Crystal; Symmetry; System; Method; Remark; Result
hexagonal SiC; P63mc; scandium occupying the silicon site at a triple Shockley fault with (5,3) stacking on the (0001) plane, 4H polytype, Zhdanov numbers counted towards the Si face, charge -1; PBEsol on rescaled r2SCAN geometries (VASP); "not checked against measurements; uncertain by about 0.01 eV from the potential step across the fault"; "energy change on moving the guest from a bulk cubic site on its lower-energy side of the polar fault to the site nearest the fault plane (negative if bound) 0.290 eV; energy change on moving the guest from a bulk cubic site on its lower-energy side of the polar fault to the lowest-energy site near the fault (negative if bound) 0.086 eV"
Co/Si-terminated CoSi(100) with one Si atom 0.6 Å below the surface replaced by Zn; -; -; BEEF-vdW on rescaled rev-vdW-DF2 geometries; the same calculation in rev-vdW-DF2 missed its lab check on pure metals; E_seg (vs. equivalent site 4.4 Å deep, negative when this site is preferred) -0.27 eV
hexagonal Ru; P63/mmc; tantalum on a ruthenium site at an I2-type (0001) stacking fault; RPBE on r2SCAN geometries; not checked against measurements; E_seg at the site nearest the fault plane, negative for binding -0.263 eV
cubic Si; Fd-3m; interstitial Ni atom at a coherent twin interface on the (111) plane, charge 0; r2SCAN (VASP); not checked against measurements; minimum segregation energy over the fault sites (E_seg < 0 when bound) -0.347 eV
cubic GaSb; F-43m; C_Ga at the (111) CTB, a rotation twin, charge +1; PBEsol on r2SCAN geometries; not checked against measurements; "dopant segregation energy at the site closest to the fault plane, taken from the side of the polar fault with the lower dopant energy, negative values meaning segregation is favored -0.002 eV; dopant segregation energy at the most favorable site near the fault, taken from the side of the polar fault with the lower dopant energy, negative values meaning segregation is favored -0.029 eV"
cubic Ge; Fd-3m; Ge-site Bi at the (111) ISF, charge 0, with its carrier, as in a heavily doped crystal; HSE06 on r2SCAN geometries (VASP); "not checked against measurements; the cell has little or no gap"; E_seg at the site nearest the fault plane, negative for binding -0.106 eV
cubic Cu; Fm-3m; Zr_Cu at the ESF on the (111) plane; RPBE on r2SCAN geometries; not checked against measurements; E_seg at the site nearest the fault plane, negative for binding -0.047 eV
RuAl; Pm-3m; Zr on Ru's site at the antiphase boundary on (112), with a shift of 1/2[11-1], after sliding sideways from the ideal structure; RPBE on r2SCAN geometries; not checked against measurements; E_seg at the site nearest the fault plane, negative for binding -0.749 eV
Au; Fm-3m; Bi on Au's site at the intrinsic stacking fault on (111); r2SCAN (VASP); not checked against measurements; E_seg at the site nearest the fault plane, negative for binding -0.123 eV
cubic Nb; Im-3m; bismuth on the niobium sublattice at the γus configuration for (110) slip by 1/2[1-11]; RPBE on r2SCAN geometries; not checked against measurements; E_seg at the site nearest the fault plane, negative for binding -0.049 eV
cubic Mo; Im-3m; germanium on the molybdenum sublattice at the γus configuration for (112) slip by 1/2[11-1]; PBEsol on r2SCAN geometries; not checked against measurements; E_seg at the site nearest the fault plane, negative for binding -0.810 eV
cubic InAs; F-43m; As-site Ge at the (111) ISF, charge -1; HSE06 on r2SCAN geometries (VASP); "not checked against measurements; uncertain by about 0.005 eV from the potential step across the fault"; "dopant segregation energy at the site closest to the fault plane, taken from the side of the polar fault with the lower dopant energy, negative values meaning segregation is favored 0.029 eV; dopant segregation energy at the most favorable site near the fault, taken from the side of the polar fault with the lower dopant energy, negative values meaning segregation is favored 0.007 eV"